compound	space group	case	functional	remark	result
ordered W0.6Mo0.4	Fmmm, no. 69	(010) surface, 8.9 Å film	DFT-PBEsol	-	specific surface energy 3.38 J m-2
L12 MnPt3	-	-	DFT-r2SCAN	doubtful: it includes the strain energy of another functional's geometry	E_f -0.52 eV per atom